AM05 predicts that Zr2RuGe2 (P4/mbm) has a DOS near EF (about ±0.2 eV) of 0.346 states/eV per atom. r2SCAN predicts that AlW5 (C2/m) has a DOS near EF (about ±0.2 eV) of 0.501 states/eV per atom, a G_Hill of 130.2 GPa, a Young's modulus (Voigt–Reuss–Hill average) of 336.5 GPa, an isotropic Poisson ratio (VRH) of 0.292, an aggregate compressional wave velocity VP of 5.156 km/s and a transverse acoustic velocity vT in polycrystalline form of 2.795 km/s. r2SCAN gives La2Ru3Pd4 (Fmmm) a DOS near EF (about ±0.2 eV) of 0.719 states/eV per atom. PBEsol+D3 gives CuAl2O4 (P-42m) a DOS near EF (about ±0.2 eV) of 0.510 states/eV per atom, a spin polarisation in the vicinity of the Fermi level of -99.73 % and a largest atomic spin magnetic moment of 0.593 Bohr magnetons. r2SCAN predicts that CoAgNi5 (R3m) (same cell size and shape as CoAgCu5) has a DOS near EF (about ±0.2 eV) of 0.969 states/eV per atom, a spin polarisation in the vicinity of the Fermi level of -70.01 % and a largest atomic spin magnetic moment of 2.043 Bohr magnetons. r2SCAN gives 2Ha-TaSe2 (uniaxial strain ε = -3% along [11-20]) a DOS near EF (about ±0.2 eV) of 0.759 states/eV per atom. PBEsol gives RbKHgSb (P63mc) a DOS near EF (about ±0.2 eV) of 0.642 states/eV per atom and an energy per atom referenced to the P-6m2 structure of -1.29 meV per atom. BLYP gives CaRu2BSi2 (P4/mmm) a DOS near EF (about ±0.2 eV) of 0.335 states/eV per atom. HSE06 gives NbV2Ge2Si4 (Fmm2) a DOS near EF (about ±0.2 eV) of 0.295 states/eV per atom. HSE12s gives BaZnInGa2 (Imm2) a DOS near EF (about ±0.2 eV) of 0.305 states/eV per atom. WC gives Ta4Mo3 (I4/mmm) (uniaxial strain ε = +2% along [100]) a DOS near EF (about ±0.2 eV) of 0.819 states/eV per atom. r2SCAN predicts that PdPt3In4 (Im-3m) (uniaxial strain ε = -0.75% along [110]) has a DOS near EF (about ±0.2 eV) of 0.307 states/eV per atom, a strain-induced change in total energy of 0.328 meV per atom and a uniaxial stress (tension positive) of -0.707 GPa. r2SCAN+rVV10 gives Mo2GaC MAX phase (P63/mmc) (uniaxial strain ε = +0.75% along [11-20]) a DOS near EF (about ±0.2 eV) of 0.538 states/eV per atom. rMS-RPBEl gives Fe4CoGa5 (P4/mmm) a DOS near EF (about ±0.2 eV) of 0.822 states/eV per atom, a spin polarisation in the vicinity of the Fermi level of -65.33 % and a largest atomic spin magnetic moment of 0.837 Bohr magnetons. HSE06 gives IrCo5Ag2 (Amm2) (uniaxial strain ε = -1% along [001]) a DOS near EF (about ±0.2 eV) of 0.279 states/eV per atom, a spin polarisation in the vicinity of the Fermi level of -34.56 % and a largest atomic spin magnetic moment of 2.259 Bohr magnetons. PBEsol predicts that Sn2CdHgTe4 (P2/m) has a DOS near EF (about ±0.2 eV) of 0.262 states/eV per atom. LDA gives Cr6GaGe (Pm-3) a DOS near EF (about ±0.2 eV) of 0.768 states/eV per atom. r2SCAN gives MnCoN2 (I-42d) a DOS near EF (about ±0.2 eV) of 0.654 states/eV per atom. LDA gives Y2Au6Al (C2/m) a DOS near EF (about ±0.2 eV) of 0.387 states/eV per atom. LAK predicts that Ti2TaOs (P4/mmm) has a DOS near EF (about ±0.2 eV) of 0.858 states/eV per atom and a Fermi velocity averaged over the Fermi surface of 3.791 10⁵ m/s. HSE06 gives Sc3BiO (Pm-3m) (same cell size and shape as Sc3InO) a DOS near EF (about ±0.2 eV) of 0.822 states/eV per atom. HSEsol predicts that CeZnIn (P63/mmc) (+0.75% equibiaxial strain in (11-20)) (remark: doubtful: the cells may be in different spin or electronic states, so their differences needn't come from the stated change) has a DOS near EF (about ±0.2 eV) of 0.443 states/eV per atom, a spin polarisation in the vicinity of the Fermi level of 2.17 % and a largest atomic spin magnetic moment of 1.181 Bohr magnetons. LDA predicts that Co4PdPt3 (P-6m2) (same cell size and shape as Co4Ni3Pd) has a DOS near EF (about ±0.2 eV) of 0.893 states/eV per atom, a spin polarisation in the vicinity of the Fermi level of -54.69 % and a largest atomic spin magnetic moment of 1.718 Bohr magnetons. PBEsol gives CaPd2SiP (I4mm) (uniaxial strain ε = +0.5% along [100]) a DOS near EF (about ±0.2 eV) of 0.447 states/eV per atom, a strain-induced change in total energy of 0.169 meV per atom and a uniaxial stress (tension positive) of 0.665 GPa. r2SCAN predicts that MgLu3Rh3Cu2 (Amm2) has a DOS near EF (about ±0.2 eV) of 0.396 states/eV per atom. AM05 predicts that Pd3Cu2AgIn2 (R3m) has a DOS near EF (about ±0.2 eV) of 0.369 states/eV per atom. PBEsol predicts that Rh3Co4Ni (Pm) (applied [100]–[010] shear of +4.5%) has a DOS near EF (about ±0.2 eV) of 1.431 states/eV per atom, a spin polarisation in the vicinity of the Fermi level of -17.37 %, a largest atomic spin magnetic moment of 1.752 Bohr magnetons, a strain-induced change in total energy of 4.997 meV per atom and a shear stress σs of 3.136 GPa. LDA gives BaAg2AlSe4 (I222) a DOS near EF (about ±0.2 eV) of 0.356 states/eV per atom. TM predicts that BiSb3S3Te3 (Imm2) (at 6 GPa) has a DOS near EF (about ±0.2 eV) of 0.472 states/eV per atom. HSE06 gives delafossite PtCoO2 (uniaxial strain ε = -3% along [1-100]) a DOS near EF (about ±0.2 eV) of 0.066 states/eV per atom, a strain-induced change in total energy of 6.034 meV per atom and a uniaxial stress (tension positive) of -8.025 GPa. OFR2 gives Zn2SeTe (Pmmn) a DOS near EF (about ±0.2 eV) of 0.305 states/eV per atom. r2SCAN predicts that MnRh5Co2 (I4/mmm) has a DOS near EF (about ±0.2 eV) of 1.008 states/eV per atom, a spin polarisation in the vicinity of the Fermi level of 0.60 % and a largest atomic spin magnetic moment of 3.920 Bohr magnetons.